Simulation summary

Formula  Symmetry  System  Method  Calculated energy band gap [eV]
AgAl6La  No. 123  lattice parameters set to SrAgAl6 values  HISS+SOC  0.00